Formula & Symmetry & System & Method & Remark & Result \\
\hline
SrZrP2O8 & P-3 & - & HSE06 & - & calculated band gap 5.51 eV \\
NaAg$_2$TiF$_7$ & Cm, No. 8 & - & PBEsol & - & static permittivity 11.1 \\
BiSbV2O8 & P2 & +3% biaxial strain in the (100) plane & r2SCAN & - & lattice constant a 5.298 Å; lattice constant b 5.803 Å; lattice constant c 6.760 Å; density 4.518 g/cm³; mean distance to the nearest neighbour 1.764 Å; shortest distance from V to its first shell of neighbours 1.675 Å \\
PtPdTe$_3$S & P3m1, No. 156 & - & BEEF-vdW & - & energy of formation -0.27 eV per atom \\
MgMoAu2 & P4/mmm & - & HSE06 & - & mean Fermi velocity 8.306 10⁵ m/s \\
BaTiAs2O8 & P-3 & - & rMS-RPBEl & - & energy of formation -1.97 eV per atom \\
Ge3Si6C & Cm & - & r2SCAN & - & volume 18.8 Å³ per atom \\
Rb$_2$PdF$_5$ & P4/mmm, No. 123 & at a pressure of 5 GPa & r2SCAN & - & volume 16.5 Å³ per atom \\
PdAu$_2$Zn$_2$ & R$\bar{3}$m, No. 166 & ε$_{biax}$ = -1% in the (0001) plane & r2SCAN & - & density of states within about 0.2 eV of the Fermi level 0.208 states/eV per atom; energy relative to the unstrained cell 2.297 meV/atom; mean in-plane stress, positive in tension -2.403 GPa \\
Cd$_4$Hg$_2$SSe$_5$ & P3m1, No. 156 & - & r2SCAN & - & hole mass (harmonic mean over directions) 0.140 m_e \\
LuScCu$_2$O$_2$S$_2$ & P4mm, No. 99 & - & HSE06 & - & calculated band gap 2.53 eV \\
Zr3N2 & R-3m & at 3 GPa & PBEsol & - & volume 14.0 Å³ per atom \\
ZrTiMoN$_3$ & P312, No. 149 & - & r2SCAN & - & lattice constant a 5.130 Å; lattice constant c 5.617 Å; density 7.188 g/cm³; mean distance to the nearest neighbour 2.172 Å \\
In$_2$Al$_2$GaP$_4$As & Imm2, No. 44 & - & PBEsol+D3(BJ) & doubtful: it includes the strain energy of another functional's geometry & energy of formation -0.31 eV per atom \\
Hg$_2$Zn$_3$Se$_4$Te & R3m, No. 160 & at a pressure of 2 GPa & BEEF-vdW & - & volume 27.2 Å³ per atom \\
La$_3$MnN & P4/mmm, No. 123 & - & r2SCAN & doubtful & highest zone-centre vibration of the computed cell 331.4 cm⁻¹ \\
TeSe$_2$ & C2, No. 5 & - & rVV10 & doubtful: it relaxed to a cell whose proportions differ from the given one's by over 8% & calculated smallest direct gap 0.394 eV \\
Be$_3$Zn$_2$SeTe$_4$ & R3m, No. 160 & uniaxial strain ∥ [11$\bar{2}$0]: -2.25% & PET-MAD-S 1.6 (machine-learned potential) & - & volume 23.5 Å³ per atom \\
In$_4$Al$_2$As$_3$P$_3$ & P3m1, No. 156 & - & PET-OMat-S (machine-learned potential) & - & lowest optical phonon at the zone centre (negative if imaginary) 33.15 cm⁻¹; mean lattice thermal conductivity at 300 K 16.94 W/(m K); lattice thermal conductivity across the c axis at 300 K 18.95 W/(m K); lattice thermal conductivity along the c axis at 300 K 12.92 W/(m K); mean lattice thermal conductivity at 300 K with a single isotope of each element 16.97 W/(m K) \\
Y$_4$CNO$_2$ & I4/mmm, No. 139 & - & r2SCAN & - & resistivity at 300 K 21.5 μΩ cm \\
SrCaSb & I4/mmm, No. 139 & at a pressure of 8 GPa & BEEF-vdW & - & volume 29.5 Å³ per atom \\
SrHfV$_2$O$_8$ & C2/m, No. 12 & - & HSE12s+SOC & - & volume 15.3 Å³ per atom \\
BaPb$_3$Sb$_2$O & I4mm, No. 107 & - & HSE06 & - & calculated band gap 0.36 eV \\
SrPbCdO$_2$Cl$_2$ & Cm, No. 8 & - & WC & - & calculated band gap 2.85 eV \\